RPBE on rescaled r2SCAN geometries gives a substrate-free layer, 1.12 nm thick, parallel to the (101) plane of Al₂Cu (space group I4/mcm) (18-atomic-layer slab, both surfaces Al-terminated, unrelaxed spacing of 0.34 Å to the subsurface Cu layer, ordered N adlayer (4.3 atoms/nm²) on the top surface, T = 300 K, transport along [010]) (remark: not checked against measurements; partly reconstructed from the ideal cut) a ballistic conductance per unit width of 6.83 G₀/nm, a Sharvin conductance per unit area of 0.462 ×10¹⁵ S/m², a ballistic conductance per area normalized to the bulk value of 0.490 and a conductivity relative to bulk at the same constant relaxation time of 0.247. harmonic transition-state theory on rev-vdW-DF2 gives RhCl(CO)* → RhCl* + CO* on the (110) face of RhAl, Al/Rh-terminated, with 4.0 Cl nm⁻² preadsorbed (1.01 nm² of surface per periodic cell) (remark: this method missed its lab check on clean surfaces' barriers; the layer rearranges into a higher form than its reference, and a lower one may exist; the barrier may be too high, as the path starts above the reactants' lowest state) a log10(k1/s⁻¹), forward step, T = 200 °C of 1.9, a log10(k1/s⁻¹), forward step, T = 300 °C of 3.8 and a log10(k1/s⁻¹), forward step, T = 400 °C of 5.1. DD-PBE0 on HSE06 geometries gives the B-Ga pair (B_Ga–Ga_As) in GaAs (charge +1, spin 1/2, about Cs symmetry, nucleus: As with 4 Ga at 2.45 to 2.48 Å, 3.79 Å from the atom with the most spin, mean of 2 alike) (remark: probably depends on the cell's size; the isotropic part lacks core polarization) a Fermi contact hyperfine constant of ⁷⁵As of 26.1 MHz and a b(⁷⁵As) (anisotropic hf term, A∥ = a + 2b) of 11.9 MHz. r2SCAN predicts that an O atom (bonded to 3 In and 1 Ga; to 2 In and 1 Ga without the defect; 2.68 Å from the defect) at interstitial H (charge -1; as H on metal; nearest metals In at 1.7 Å, Ga at 2.6 Å, In at 2.8 Å, In at 3.0 Å and In at 3.4 Å) in amorphous In-Ga-O with In:Ga = 2:1 (remark: such values missed their lab check; a learned potential made the glass; usually not the lowest form at this charge; includes a lasting rearrangement of the glass) has an electric quadrupole coupling constant C_Q of the O-17 nucleus of 3.91 MHz and an asymmetry ηQ of the quadrupole coupling tensor of 0.48. rev-vdW-DF2 predicts that solid C2F6Te2 (SMILES FC(F)(F)[Te][Te]C(F)(F)F) (molecular crystal, space group P21/c, Z = 4 in the primitive cell) (remark: this method missed its lab check on differences between like compounds) has a zero-point energy change on sublimation of -1.2 kJ/mol. r2SCAN gives the Mg-Zr pair (Mg_Si–Zr_Si) in α-quartz SiO₂ (charge -2, atom: Zr with 4 O at 1.84 to 2.00 Å, part of the defect) a net Bader charge on Zr in the ground state of 2.55 e. r2SCAN+rVV10 gives the band of the bend of CH bonded to two C and Ir (mixed with the C-C stretch of CH bonded to two C and Ir; the 4th highest in wavenumber of 5 such; 4 modes per cell) at the reacting site after the step RuCp2 → Ru(C5H5)* + C5H5* on clean Ir(111) surface (cell covering 1.0 square nanometres) (remark: the product may have lower forms) a contribution of the assigned motion to the band of 66 %. r2SCAN predicts that the N-P pair (N_S–P_S) in molybdenite (MoS₂) (space group P6₃/mmc) (2H polytype, at the measured lattice, charge 0, C3v symmetry, local vibrational mode: the highest of 2, 2-fold degenerate) (remark: the structure may be metastable in r2SCAN) has an isotopic shift in harmonic frequency on replacing the defect's ¹⁴N with ¹⁵N of -19.8 1/cm. rev-vdW-DF2 gives SiH₃CH₃* → CH₃* + SiH₃* on Cl-precovered, Si-terminated Mo₃Si(110) (8.9 Cl/nm²) (1.35 nm² of surface per periodic cell) (remark: this method missed its lab check on clean surfaces' barriers; the layer rearranges into a higher form than its reference, and a lower one may exist) an intrinsic activation energy of the surface step, from the adsorbed reactant of 2.84 eV, a reverse reaction barrier with respect to separately adsorbed products of 1.25 eV and a transition-state energy referenced to the vapour-phase reactant of 2.63 eV. r2SCAN+rVV10 predicts that the reaction 1/2 Br2(g) → Br(surface) on Br-covered Mo(211) at a coverage of 6.2 Br atoms/nm², starting from the clean surface (simulation cell with a 0.97 nm² cross-section parallel to the surface) (remark: this method missed its lab check; r2SCAN+rVV10's magnetism here may be an artefact) has a coverage-averaged reaction energy, 0 → this coverage of -3.08 eV and a ΔEr averaged over the coverage interval starting at 4.1 nm⁻² and ending at this coverage of -2.54 eV. PBEsol ΔSCF on r2SCAN geometries gives the Mg-Nb pair (Mg_Ti–Nb_Ti) in tetragonal TiSrO₃ (space group I4/mcm) (charge -1, atom: Mg with 6 O at 2.01 to 2.03 Å, part of the defect) (remark: such values missed their lab check, which had only other elements; the frozen core may make Mg's shifts 10 to 20% too large) a Mg 2p XPS chemical shift vs. Mg on the Ti site (q = -2) of -0.01 eV. r2SCAN gives the C-Ca pair (C_O–Ca_Zr) in monoclinic ZrO₂ (space group P2₁/c) (q = -2, 3-fold coordinated O site, host O–Zr bond lengths 2.05–2.16 Å) an O QTAIM charge (single atom, 2.9 Å from the defect centre, lower-valued of 2 site types there) of -1.29 e, a net Bader charge of one oxygen atom located 2.9 Å from the center of the defect, for the higher-valued of 2 kinds of site there of -1.19 e, an average Bader charge of 2 O atoms 3.3 Å from the defect center of -1.34 e, an O Bader charge (one atom, 3.5 Å from the defect center) of -1.35 e, a Zr Bader charge (one atom, 3.7 Å from the defect center) of 2.55 e and an average Bader charge of 2 O atoms 3.9 Å from the defect center of -1.35 e. r2SCAN gives vanadium incorporated on the Y sublattice in cubic Y₂O₃ (space group Ia-3) (Y site with O coordination number 6 and average bond distance 2.28 Å, supercell moment 1 μB for charge +1, 2 μB for charge 0) (remark: the host also self-traps holes; such values missed their lab check) an emission FWHM at 0 K for hole capture in charge state 0 of 0.56 eV. DD-r2SCAN predicts that the Nb-O pair (Nb_Hf–Oᵢ) in monoclinic HfO₂ (space group P2₁/c) (energetically preferred configuration in each charge state) (remark: the supercell may bias an open shell's anisotropy; not checked against measurements) has a strain derivative of the defect formation energy, dE_f/dε, for biaxial tension in the (001) plane, q = -2, EF at the VBM of 56 meV/% and a ∂E_form/∂ε for [100] uniaxial loading with free lateral relaxation, tensile strain positive, charge -2, Fermi energy at the VBM of -9 meV/%. r2SCAN ΔSCF on r2SCAN+rVV10 geometries gives a C atom (in CH3; bonded to 3 H, and to Ru of the surface) of reacted ZnMe2 (split into CH3Zn (on Ru) and CH3 (on Ru)) on Ru(0001), with a quarter layer of O in hcp hollows (2×2) (coverage 0.99 per nm²) (remark: its lab check passed, but had no case like this; other products may be lower) an EB(C 1s) (EF = 0, calibrated to one experimental line) of 282.32 eV. r2SCAN on r2SCAN+rVV10 geometries predicts that a surface Ti atom (bonded to 7 Si, and to N of the adsorbate; 0.1 Å above the adsorbate-free surface's top heavy atom; one of 2 alike) beside intact adsorbed Zr(NMe2)4 on bare (001) surface of C54-TiSi₂ (θ = 0.64 nm⁻²) (remark: the thin slab distorts; the surface is metastable, as it has a lower form; a bond of the surface opens) has a net Bader charge of the titanium atom in the ground state of 1.36 e, a Bader charge on core-ionised Ti, counting the hole's positive charge of 0.96 e and a range of initial-state Ti 2p3/2 core-level shifts among like atoms (max − min) of 0.08 eV. PBE0-D3(BJ)//ωB97X-D3(BJ) gives the gas-phase ligand exchange ScHBr2 + SiH4 → ScH2Br + SiH3Br (remark: not checked against measurements) a ΔrH(298 K) of 145.2 kJ/mol. binary-encounter-Bethe (BEB) theory on G0W0 levels//ωB97X-D3(BJ) predicts that gaseous [InH3]2 (name: indium trihydride dimer) (remark: not checked against measurements) has a total electron-impact ionization cross section at 12 eV of 0.494 Å², a total electron-impact ionization cross section at 15 eV of 2.17 Å², a total electron-impact ionization cross section at 20 eV of 4.71 Å², a total electron-impact ionization cross section at 30 eV of 7.96 Å², a total electron-impact ionization cross section at 50 eV of 10.6 Å² and a total electron-impact ionization cross section at 70 eV of 11.1 Å². HSE06 on r2SCAN geometries gives an O atom (bonded to 3 In and 1 Zn; 2.97 Å from the defect) at an O vacancy holding one H (charge +1; as H on metal; the missing O was bonded to 2 In, 1 Ga and 1 Zn; nearest metals Ga at 1.8 Å, Zn at 2.3 Å, In at 2.6 Å, In at 2.9 Å and In at 3.1 Å) in a-In–Ga–Zn–O with cation ratio In:Ga:Zn = 3:1:1 (remark: such values missed their lab check; a learned potential made the glass; the sign means little, as η is near 1) an electric quadrupole coupling constant C_Q of the O-17 nucleus of 1.52 MHz. r2SCAN-D4//ωB97X-D3(BJ) predicts that gaseous Mn(OH)(Me-amd)⁺ (quintet, cation of: (N,N'-dimethylacetamidinato)(hydroxo)manganese) has an electronic energy of the S = 3 state relative to the S = 2 state of 0.66 eV. r2SCAN predicts that a Ga atom (bonded to 5 O; 3.61 Å from the defect) at an O vacancy (charge 0; the missing O was bonded to 3 Ga; nearest metals Ga at 1.4 Å, Ga at 1.5 Å, Ga at 2.8 Å, Ga at 3.4 Å and Ga at 3.6 Å) in amorphous Ga-Zn-O with Ga:Zn = 2:1 (remark: not checked against measurements; a learned potential made the glass; includes a lasting rearrangement of the glass; with the core hole its sign may differ) has an initial-state Ga 1s binding energy relative to the average for gallium in the defect-free film of -0.31 eV and a Ga 1s binding energy shift without final-state effects, relative to the same atom in the absence of the defect of 0.07 eV. rev-vdW-DF2 predicts that the band of the bend of OH bonded to Si (mixed with the Si-O stretch of OH bonded to Si; one mode per cell) at the reacting site after the step H2O(g) → OH* + H* (at the two atoms of one dimer (bare Si and bare Ge)) on clean Si(001)-2×1 (2.4 nm² cell) (remark: not checked against measurements; the product may have lower forms) has an infrared band strength per cell for out-of-plane polarisation of 70 km/mol. PW6B95-D3(BJ)//ωB97X-D3(BJ) predicts that the product adduct in the gas-phase ligand-exchange reaction of WOF₄ with SiCl(CH₃)₃ to give WOClF₃ and SiF(CH₃)₃ (multiplicity: singlet) (remark: not checked against measurements) has a relative enthalpy at 298 K (vs. separated reactants) of -75.5 kJ/mol. HSE06 on r2SCAN+rVV10 geometries predicts that GaN in the flat-layer P6_3/mmc-type hexagonal structure (planarity imposed), 33.3% of cation sites occupied by Gd (pinned to the wurtzite polymorph's (0001) surface mesh, biaxial in-plane strain of -1%, cation disorder from a single Ga₃₂Gd₁₆N₄₈ SQS) (remark: this method missed its lab check; 4f levels left out) has a calculated band-gap energy (counting any defect levels) of 2.36 eV.